Calculated properties

| compound | symmetry | case | method | remark | result |
|---|---|---|---|---|---|
| wolframite-type MoNiO4 | P2/c | -2.4% uniaxial strain along [100] | r2SCAN | not the ground state | magnetic moment 0.33 μB/atom |
| CuBS2 | I-42d | - | PET-OMAD-S (machine-learned potential) | without LO-TO splitting | highest zone-center phonon 651 cm-1 |